First-principles data

According to DFT (r2SCAN), a nearest-neighbor Al_Ga–O_i pair in β-gallium oxide (charge -2, on the Ga site with 6 O at 1.94 to 2.08 Å, atom: Ga with 5 O at 1.85 to 2.06 Å, 2.1 Å from the defect) has a QTAIM atomic charge of Ga in the ground state of 1.94 e and a Δq_Bader(Ga) relative to the pristine bulk of 0.03 e.